Calculated properties

## Ag4MgY (space group C2/m)
r2SCAN results
ε″ (interband, 3 eV): 8.9
ε″ (interband, 5 eV): 4.9

## BaY2Pt9 (space group R-3m)
r2SCAN results
ε″ (interband, 3 eV): 15
ε″ (interband, 5 eV): 5.7

## AlNi2Sc3 (space group P4/mmm)
r2SCAN results
ε″ (interband, 3 eV): 14
ε″ (interband, 5 eV): 9.1

## Sc3PbB (space group Pm-3m)
r2SCAN results
ε″ (interband, 0.5 eV): 18
ε″ (interband, 0.75 eV): 14
ε″ (interband, 1 eV): 15
ε″ (interband, 1.25 eV): 20
ε″ (interband, 1.5 eV): 21
ε″ (interband, 2 eV): 18

## PtPdSe2 (space group P-4m2)
r2SCAN results
ε″ (interband, 0.5 eV): 1.8
ε″ (interband, 0.75 eV): 1.4
ε″ (interband, 1 eV): 3.5
ε″ (interband, 1.25 eV): 6.7
ε″ (interband, 1.5 eV): 11
ε″ (interband, 2 eV): 18

## Y3Ir2PtSn3 (space group P-62m)
r2SCAN results
ε″ (interband, 3 eV): 17
ε″ (interband, 5 eV): 9.6

## tau-boride Ni21Tm2B6
r2SCAN results
ε″ (interband, 0.5 eV): 93
ε″ (interband, 0.75 eV): 75
ε″ (interband, 1 eV): 51
ε″ (interband, 1.25 eV): 35
ε″ (interband, 1.5 eV): 26
ε″ (interband, 2 eV): 17

## ZrMg6Y2 (space group P6/mmm)
r2SCAN results
ε″ (interband, 0.5 eV): 52
ε″ (interband, 0.75 eV): 50
ε″ (interband, 1 eV): 39
ε″ (interband, 1.25 eV): 32
ε″ (interband, 1.5 eV): 21
ε″ (interband, 2 eV): 15